Calculated properties

According to PBE, BaSrTi<sub>2</sub>O<sub>6</sub> (#38) (-3% biaxial strain in the (001) plane) has an energy relative to the unstrained structure of 7.645 meV atom⁻¹ and a mean biaxial stress (tension positive) of -2.740 GPa.
According to PBEsol, a sheet of WMoSe<sub>4</sub> (+0.8% uniaxial strain along a shortest lattice vector) has an energy relative to the unstrained structure of 0.660 meV atom⁻¹ and an in-plane uniaxial stress (+ tensile, − compressive) of 0.920 N/m.